DFT results

reaction Ru(Me-amd)2* → Ru(Me-amd)* + Me-amd* on Ru(10-11), Me-amd: N,N'-dimethylacetamidinate / harmonic transition-state theory on r2SCAN+rVV10//rev-vdW-DF2 (remark: the same calculation in rev-vdW-DF2 missed its lab check on barriers; a much lower path may exist; DFT didn't follow the whole path) / log10 of the rate constant of the forward reaction in s⁻¹ at 200 °C -2.8 / log10 of the rate constant of the forward reaction in s⁻¹ at 300 °C 0.3 / log10 of the rate constant of the forward reaction in s⁻¹ at 400 °C 2.5 / log10 of the reverse rate coefficient in s⁻¹ per surface site at 300 °C, for unit coverages of the reacting species -1.3
reaction C2H2* + O* → CHC* + OH* on the Mo(111) surface / harmonic transition-state theory on r2SCAN+rVV10//rev-vdW-DF2 (remark: the same calculation in rev-vdW-DF2 missed its lab check on barriers) / base-10 logarithm of the per-site forward rate constant in s⁻¹ at 200 °C and unit coverages 0.6 / base-10 logarithm of the per-site forward rate constant in s⁻¹ at 300 °C and unit coverages 2.8 / base-10 logarithm of the per-site forward rate constant in s⁻¹ at 400 °C and unit coverages 4.4 / log10 of the reverse rate coefficient in s⁻¹ per surface site at 300 °C, for unit coverages of the reacting species 4.6
the reaction N2* → 2 N* on Si-terminated tetragonal MoSi2(112) precovered with 16.9 Si per nm², 1.24 nm² cell / harmonic transition-state theory on rev-vdW-DF2 (remark: this method missed its lab check on clean surfaces' barriers; the surface itself rearranges; the layer rearranges into a lower form than its reference; the layer has a lower arrangement that the search missed; counts from the reactant's rearranged layer) / log10 of the rate constant of the forward reaction in s⁻¹ at 200 °C 3.3 / log10 of the rate constant of the forward reaction in s⁻¹ at 300 °C 4.3 / log10 of the rate constant of the forward reaction in s⁻¹ at 400 °C 5.0 / log10 of the reverse rate coefficient in s⁻¹ per surface site at 300 °C, for unit coverages of the reacting species -3.8
dissociation step *CNH → *NH + *C on the (0001) facet of Co / harmonic transition-state theory on r2SCAN+rVV10//rev-vdW-DF2 (remark: the same calculation in rev-vdW-DF2 missed its lab check on barriers) / log10 of the rate constant of the forward reaction in s⁻¹ at 200 °C -2.0 / log10 of the rate constant of the forward reaction in s⁻¹ at 300 °C 0.4 / log10 of the rate constant of the forward reaction in s⁻¹ at 400 °C 2.0 / log10 of the reverse rate coefficient in s⁻¹ per surface site at 300 °C, for unit coverages of the reacting species 3.1
MoO(NH2)Cl3(ad) → MoO(NH)Cl3(ad) + H(ad) on β-Mo2N(001) (Mo/N-terminated) / harmonic transition-state theory on r2SCAN+rVV10//rev-vdW-DF2 (remark: the same calculation in rev-vdW-DF2 missed its lab check on barriers) / log10 of the rate constant of the forward reaction in s⁻¹ at 200 °C -2.7 / log10 of the rate constant of the forward reaction in s⁻¹ at 300 °C 0.1 / log10 of the rate constant of the forward reaction in s⁻¹ at 400 °C 2.1 / log10 of the reverse rate coefficient in s⁻¹ per surface site at 300 °C, for unit coverages of the reacting species 0.6
elementary step CH3CH* → CH3C* + H* at the Al/Ni-terminated (110) surface of NiAl / harmonic transition-state theory on RPBE//rev-vdW-DF2 / log10 of the rate constant of the forward reaction in s⁻¹ at 200 °C 10.3 / log10 of the rate constant of the forward reaction in s⁻¹ at 300 °C 10.9 / log10 of the rate constant of the forward reaction in s⁻¹ at 400 °C 11.3 / log10 of the reverse rate coefficient in s⁻¹ per surface site at 300 °C, for unit coverages of the reacting species 6.9
CH3C(C)CH2(a) → CH3C(C)CH(a) + H(a) on the Rh(111) facet / harmonic transition-state theory on r2SCAN+rVV10//rev-vdW-DF2 (remark: the same calculation in rev-vdW-DF2 missed its lab check on barriers; the slab's lower magnetic state isn't used) / log10 of the rate constant of the forward reaction in s⁻¹ at 200 °C 9.4 / log10 of the rate constant of the forward reaction in s⁻¹ at 300 °C 10.1 / log10 of the rate constant of the forward reaction in s⁻¹ at 400 °C 10.6 / log10 of the reverse rate coefficient in s⁻¹ per surface site at 300 °C, for unit coverages of the reacting species 7.8
HCl_ads → Cl_ads + H_ads on Al3Ta(110), Al-terminated / harmonic transition-state theory on RPBE//rev-vdW-DF2 / log10 of the rate constant of the forward reaction in s⁻¹ at 200 °C 10.4 / log10 of the rate constant of the forward reaction in s⁻¹ at 300 °C 10.7 / log10 of the rate constant of the forward reaction in s⁻¹ at 400 °C 10.9 / log10 of the probability of reaction per surface impingement from the gas at 300 °C -2.9
reaction Ni(iPr-amd)2* → Ni(CH3CH(CH3)NC(CH2)NCH(CH3)CH3)(iPr-amd)* + H* on Si-terminated NiSi2(111), iPr-amd: N,N'-diisopropylacetamidinate / harmonic transition-state theory on optB88-vdW//rev-vdW-DF2 (remark: the same calculation in rev-vdW-DF2 missed its lab check on barriers) / log10 of the rate constant of the forward reaction in s⁻¹ at 200 °C -6.0 / log10 of the rate constant of the forward reaction in s⁻¹ at 300 °C -2.7 / log10 of the rate constant of the forward reaction in s⁻¹ at 400 °C -0.4 / log10 of the reverse rate coefficient in s⁻¹ per surface site at 300 °C, for unit coverages of the reacting species -6.5 / log10 of the probability of reaction per surface impingement from the gas at 300 °C 0.0
elementary step CH3CHCH2* → CH3CHCH* + H* at the Co/Si-terminated (110) surface of CoSi2 / harmonic transition-state theory on rev-vdW-DF2 (remark: this method missed its lab check on barriers; the barrier may be too low, as DFT didn't follow the whole path) / log10 of the rate constant of the forward reaction in s⁻¹ at 200 °C 3.5 / log10 of the rate constant of the forward reaction in s⁻¹ at 300 °C 5.2 / log10 of the rate constant of the forward reaction in s⁻¹ at 400 °C 6.3 / log10 of the reverse rate coefficient in s⁻¹ per surface site at 300 °C, for unit coverages of the reacting species 5.7 / log10 of the probability of reaction per surface impingement from the gas at 300 °C -1.3
dissociation of adsorbed AlH(CH3)I into adsorbed Al(CH3)I and an adsorbed H atom on Al-terminated γ-TiAl(110) / harmonic transition-state theory on r2SCAN+rVV10//rev-vdW-DF2 (remark: the same calculation in rev-vdW-DF2 missed its lab check on barriers; the saddle has no imaginary mode on a rigid slab; the saddle is mainly another motion than the bond's breaking; the slab's lower magnetic state isn't used) / log10 of the rate constant of the forward reaction in s⁻¹ at 200 °C 12.1 / log10 of the rate constant of the forward reaction in s⁻¹ at 300 °C 12.2 / log10 of the rate constant of the forward reaction in s⁻¹ at 400 °C 12.3 / log10 of the reverse rate coefficient in s⁻¹ per surface site at 300 °C, for unit coverages of the reacting species 7.3 / log10 of the probability of reaction per surface impingement from the gas at 300 °C 0.0
Pt(CH2CHCH2)(a) → Pt(CH2CHCH)(a) + H(a) on the Pt(111) facet / harmonic transition-state theory on rev-vdW-DF2 (remark: this method missed its lab check on barriers; the barrier may be too low, as DFT didn't follow the whole path) / log10 of the rate constant of the forward reaction in s⁻¹ at 200 °C 6.7 / log10 of the rate constant of the forward reaction in s⁻¹ at 300 °C 7.8 / log10 of the rate constant of the forward reaction in s⁻¹ at 400 °C 8.6 / log10 of the reverse rate coefficient in s⁻¹ per surface site at 300 °C, for unit coverages of the reacting species 8.7
the reaction HCOO* → HCO* + O* on Ir(111) / harmonic transition-state theory on rev-vdW-DF2 (remark: this method missed its lab check on barriers) / log10 of the rate constant of the forward reaction in s⁻¹ at 200 °C -1.8 / log10 of the rate constant of the forward reaction in s⁻¹ at 300 °C 0.7 / log10 of the rate constant of the forward reaction in s⁻¹ at 400 °C 2.5 / log10 of the reverse rate coefficient in s⁻¹ per surface site at 300 °C, for unit coverages of the reacting species 4.5
reaction RuCp2* + H* → Ru(Cp)* + CpH* on Al-terminated RuAl(100) / harmonic transition-state theory on r2SCAN+rVV10//rev-vdW-DF2 (remark: the same calculation in rev-vdW-DF2 missed its lab check on barriers; the path may rise further; only an estimate, as no saddle converged) / base-10 logarithm of the per-site forward rate constant in s⁻¹ at 200 °C and unit coverages -6.0 / base-10 logarithm of the per-site forward rate constant in s⁻¹ at 300 °C and unit coverages -3.0 / base-10 logarithm of the per-site forward rate constant in s⁻¹ at 400 °C and unit coverages -0.9 / log10 of the reverse rate coefficient in s⁻¹ per surface site at 300 °C, for unit coverages of the reacting species -16.5
elementary step HN(CH3)2* → N(CH3)2* + H* at the Ni/Si-terminated (111) surface of NiSi / harmonic transition-state theory on rev-vdW-DF2 (remark: this method missed its lab check on barriers) / log10 of the rate constant of the forward reaction in s⁻¹ at 200 °C 6.5 / log10 of the rate constant of the forward reaction in s⁻¹ at 300 °C 7.6 / log10 of the rate constant of the forward reaction in s⁻¹ at 400 °C 8.4 / log10 of the reverse rate coefficient in s⁻¹ per surface site at 300 °C, for unit coverages of the reacting species 2.8 / log10 of the probability of reaction per surface impingement from the gas at 300 °C 0.0
Al(CH3)3_ads → Al(CH3)2_ads + CH3_ads on CuAl2(001) (θ phase, Al termination, 5.5 preadsorbed Cl/nm²), simulation cell of 1.46 nm² in the surface plane / harmonic transition-state theory on RPBE//rev-vdW-DF2 (remark: the surface itself rearranges; the layer rearranges into a higher form than its reference, and a lower one may exist; may be too fast, as any rise to the separated fragments isn't counted) / log10 of the rate constant of the forward reaction in s⁻¹ at 200 °C 2.0 / log10 of the rate constant of the forward reaction in s⁻¹ at 300 °C 3.7 / log10 of the rate constant of the forward reaction in s⁻¹ at 400 °C 4.8 / log10 of the reactive sticking coefficient at 300 °C, neglecting site blocking by the layer -15.8
elementary step SiH2Cl* + * → SiHCl* + H* on tetragonal WSi2(112) with Si termination / harmonic transition-state theory on rev-vdW-DF2 (remark: this method missed its lab check on barriers) / log10 of the rate constant of the forward reaction in s⁻¹ at 200 °C 7.1 / log10 of the rate constant of the forward reaction in s⁻¹ at 300 °C 7.9 / log10 of the rate constant of the forward reaction in s⁻¹ at 400 °C 8.5 / log10 of the reverse rate coefficient in s⁻¹ per surface site at 300 °C, for unit coverages of the reacting species 4.9
surface reaction Ta(NH)F4* → TaF4* + NH* on the N termination of ε-phase TaN(10-11) / harmonic transition-state theory on r2SCAN+rVV10//rev-vdW-DF2 (remark: the same calculation in rev-vdW-DF2 missed its lab check on barriers) / log10 of the rate constant of the forward reaction in s⁻¹ at 200 °C 7.6 / log10 of the rate constant of the forward reaction in s⁻¹ at 300 °C 8.6 / log10 of the rate constant of the forward reaction in s⁻¹ at 400 °C 9.3 / log10 of the reverse rate coefficient in s⁻¹ per surface site at 300 °C, for unit coverages of the reacting species 4.3
the reaction CH3CH2I* → C2H5* + I* on Ni(111) / harmonic transition-state theory on r2SCAN+rVV10//rev-vdW-DF2 (remark: the same calculation in rev-vdW-DF2 missed its lab check on barriers; only an estimate, as no saddle converged) / log10 of the rate constant of the forward reaction in s⁻¹ at 200 °C 9.0 / log10 of the rate constant of the forward reaction in s⁻¹ at 300 °C 9.6 / log10 of the rate constant of the forward reaction in s⁻¹ at 400 °C 10.1 / log10 of the reverse rate coefficient in s⁻¹ per surface site at 300 °C, for unit coverages of the reacting species -3.2 / log10 of the probability of reaction per surface impingement from the gas at 300 °C 0.0
reaction Ti(CH3NCH2)(N(CH3)2)Cl2* → Ti(N(CH3)2)Cl2* + CH3NCH2* on Al-terminated Al3Ti(110) / harmonic transition-state theory on r2SCAN+rVV10//rev-vdW-DF2 (remark: the same calculation in rev-vdW-DF2 missed its lab check on barriers) / log10 of the rate constant of the forward reaction in s⁻¹ at 200 °C 8.6 / log10 of the rate constant of the forward reaction in s⁻¹ at 300 °C 9.5 / log10 of the rate constant of the forward reaction in s⁻¹ at 400 °C 10.1 / log10 of the reverse rate coefficient in s⁻¹ per surface site at 300 °C, for unit coverages of the reacting species 10.5
dissociation of adsorbed CH2C(CH2)NC(CH3)NC(CH2)CH2 into adsorbed CH2C(CH)NC(CH3)NC(CH2)CH2 and an adsorbed H atom on Ni-terminated δ-Ni2Si(100) (axes b < a < c) / harmonic transition-state theory on RPBE//rev-vdW-DF2 / log10 of the rate constant of the forward reaction in s⁻¹ at 200 °C 3.7 / log10 of the rate constant of the forward reaction in s⁻¹ at 300 °C 5.3 / log10 of the rate constant of the forward reaction in s⁻¹ at 400 °C 6.4 / log10 of the reverse rate coefficient in s⁻¹ per surface site at 300 °C, for unit coverages of the reacting species 9.6
CH3OH dissociation into CH3 and OH on the Si-terminated (011) surface of MnP-type RhSi (lattice axes b < a < c) / harmonic transition-state theory on r2SCAN+rVV10//rev-vdW-DF2 (remark: the same calculation in rev-vdW-DF2 missed its lab check on barriers; a structure isn't fully relaxed) / log10 of the rate constant of the forward reaction in s⁻¹ at 200 °C 2.8 / log10 of the rate constant of the forward reaction in s⁻¹ at 300 °C 4.7 / log10 of the rate constant of the forward reaction in s⁻¹ at 400 °C 6.0 / log10 of the reverse rate coefficient in s⁻¹ per surface site at 300 °C, for unit coverages of the reacting species -12.5 / log10 of the probability of reaction per surface impingement from the gas at 300 °C -2.9
the reaction CHC* → C2* + H* on Si-terminated IrSi(011) (axes b < a < c) / harmonic transition-state theory on rev-vdW-DF2 (remark: this method missed its lab check on barriers) / log10 of the rate constant of the forward reaction in s⁻¹ at 200 °C -5.3 / log10 of the rate constant of the forward reaction in s⁻¹ at 300 °C -2.0 / log10 of the rate constant of the forward reaction in s⁻¹ at 400 °C 0.4 / log10 of the reverse rate coefficient in s⁻¹ per surface site at 300 °C, for unit coverages of the reacting species 3.5
reaction W(CH3)2* + O* → W(CH2)(CH3)* + OH* on the W(110) surface / harmonic transition-state theory on r2SCAN+rVV10//rev-vdW-DF2 (remark: the same calculation in rev-vdW-DF2 missed its lab check on barriers) / base-10 logarithm of the per-site forward rate constant in s⁻¹ at 200 °C and unit coverages -1.4 / base-10 logarithm of the per-site forward rate constant in s⁻¹ at 300 °C and unit coverages 1.1 / base-10 logarithm of the per-site forward rate constant in s⁻¹ at 400 °C and unit coverages 2.9 / log10 of the reverse rate coefficient in s⁻¹ per surface site at 300 °C, for unit coverages of the reacting species 10.3
*SiCl2F → *SiClF + *Cl on C54-TiSi2(111) (Si-terminated) / harmonic transition-state theory on rev-vdW-DF2 (remark: this method missed its lab check on barriers; the saddle has no imaginary mode on a rigid slab) / log10 of the rate constant of the forward reaction in s⁻¹ at 200 °C 10.3 / log10 of the rate constant of the forward reaction in s⁻¹ at 300 °C 10.8 / log10 of the rate constant of the forward reaction in s⁻¹ at 400 °C 11.1 / log10 of the reverse rate coefficient in s⁻¹ per surface site at 300 °C, for unit coverages of the reacting species 11.6
CHC(a) → CH(a) + C(a), CoAl(110), Al/Co termination / harmonic transition-state theory on optB88-vdW//rev-vdW-DF2 (remark: the same calculation in rev-vdW-DF2 missed its lab check on barriers) / log10 of the rate constant of the forward reaction in s⁻¹ at 200 °C -3.4 / log10 of the rate constant of the forward reaction in s⁻¹ at 300 °C -0.5 / log10 of the rate constant of the forward reaction in s⁻¹ at 400 °C 1.4 / log10 of the reverse rate coefficient in s⁻¹ per surface site at 300 °C, for unit coverages of the reacting species 0.6
elementary step Ti(NH)F2* → TiNF2* + H* at the N/Ti-terminated (100) surface of TiN / harmonic transition-state theory on RPBE//rev-vdW-DF2 / log10 of the rate constant of the forward reaction in s⁻¹ at 200 °C -2.4 / log10 of the rate constant of the forward reaction in s⁻¹ at 300 °C 0.1 / log10 of the rate constant of the forward reaction in s⁻¹ at 400 °C 1.8 / log10 of the reverse rate coefficient in s⁻¹ per surface site at 300 °C, for unit coverages of the reacting species 7.6